Calculated properties

According to LDA, ordered VSnS1.5Se2.5 [P3m1, trigonal] (spins alternating (10-10) planes) (remark: doubtful: it includes the strain energy of another functional's geometry) has an energy relative to the ferromagnetically initialized configuration of 69.33 meV per V atom.